Simulation summary

[DFT (r2SCAN)] BaZnNiGa (R3m, no. 160): product of resistivity and electron mean free path in the ab plane = 12.49 10⁻¹⁶ Ω m², ρ_0λ along c = 44.18 10⁻¹⁶ Ω m²
[DFT-LDA] NiSn (P63/mmc, no. 194): average DOS within approximately ±0.2 eV of the Fermi level = 0.509 states/eV per atom, ⟨v_F⟩ = 7.083 10⁵ m/s
[DFT (r2SCAN)] ordered HfAuIn0.75Ga0.25 (P-43m, no. 215): theoretical energy band gap = 0.5 eV
[SevenNet-l3i5 (machine-learned potential)] η-AuSn4 (Ccce, no. 68), -0.8% isotropic strain within the (010) plane: lowest zone-centre optic mode frequency (negative when imaginary) = 21.50 cm-1
[HSEsol] Ba3NiO4 (R-3c), +1.2% uniaxial strain along [11-20]: theoretical energy band gap = 3.4 eV
[r2SCAN+D4] K6Au2IBr3 (C2): electron effective mass m* = 0.92 m0
[PET-OMat-S (machine-learned potential)] PtRhCu2 (Cmmm): lowest zone-centre optic mode frequency (negative when imaginary) = 14.08 cm-1
[hybrid DFT (HSE06)] Cd2Sn2AsSb3 (C2), +1.5% uniaxial strain along [100] (remark: doubtful: the k-points may have missed a band edge, or a crossing of bands): theoretical minimum direct band gap = 0.157 eV
[optB88-vdW] L12 Pt3Ni, shear strain of +4.5% between the [110] and [001] directions (remark: doubtful): strain energy = 8.739 meV atom⁻¹
[rVV10] ordered AlTe0.25Se0.75At (P1, no. 1): highest Gamma-point phonon wavenumber of the calculated cell = 377.9 cm-1, ΔH_mix relative to AlSeAt (C2/m) and AlTeAt (C2/m) = 5.687 meV atom⁻¹
[r2SCAN+rVV10] PtO2F2 (P-1, no. 2): crystal density = 7.052 g cm⁻³, average nearest-neighbor distance ⟨d_NN⟩ = 1.726 Å, lattice constant a = 4.680 Å, b = 5.503 Å, c-axis lattice parameter = 5.632 Å, average of the 6 shortest interatomic distances from the Pt site = 2.032 Å
[DFT (r2SCAN)] HfTi3CN3 (Pm-3m, no. 221): mean atomic volume = 10 Å³/atom